Computed values

compound; space group; system; functional; remark; result
Rb2TcCl2Br4; I4/mmm; -; LDA; -; formation energy -1.53 eV/atom
tetragonal NbLaO4; -; (1 0 1) face, 14.6 Å thin film; PET-MAD-S 1.6+D3(BJ) (machine-learned potential); -; γ_surf 1.20 J/m²
BaCaSn; Pnma; (010) surface, 10.5 Å film; MS1; -; computed lowest direct band-gap energy E_dir 0.591 eV
Zr8NO2; P-3m1, #164; (10-10) face, 17.5 Å thin film; r²SCAN; -; vacuum work function 3.17 eV
Sc2ZrCo3; P4/mmm; -; r²SCAN; -; formation energy -0.36 eV/atom
Zn3As2O6; P21/c; -; PBEsol; -; mean bond length at the As site for 3-fold coordination 1.791 Å
V2Ti2ZrN5; I4/mmm, #139; (1 1 0) face, 6.4 Å thin film; vdW-DF-cx; -; vacuum work function 2.94 eV
Hf2AlC MAX phase; P63/mmc; (10-10) surface, 14.0 Å film; HSE06; -; vacuum work function 3.82 eV
BiLa2S; R-3m, #166; selenium substituting for sulfur, 25% Se substitution; r²SCAN; -; electronic density of states near the Fermi level (within about 0.4 eV) 0.458 states/eV per atom
CaSr2O3; Fddd, #70; -; MACE-MPA-0 (machine-learned potential); -; formation energy -2.91 eV/atom
NiZrSi2; Cmcm, #63; (0 0 1) face, 9.6 Å thin film; HISS; doubtful: it includes the strain energy of another functional's geometry; γ_surf 1.72 J/m²
ordered GaSe0.75S0.25; C2/m, #12; neutral vacant selenium site (site 2 of 3), supercell size: 32 atoms, reference: pure elements; LDA; doubtful: it includes the strain energy of another functional's geometry; E_form 3.00 eV
Nb5TaC3; R3, #146; molybdenum substituting for tantalum, sublattice concentration 1/4; r²SCAN+SOC; -; electronic density of states near the Fermi level (within about 0.4 eV) 0.377 states/eV per atom
TaBa5N4F2; Cm, #8; -; r²SCAN; -; electronic density of states near the Fermi level (within about 0.4 eV) 0.199 states/eV per atom
La8AuZn2; C2/m; (110) surface, 10.0 Å film; HSE06; -; vacuum work function 2.83 eV
Ru2CoCu; P-6m2; -; LDA; doubtful: it includes the strain energy of another functional's geometry; formation energy 0.24 eV/atom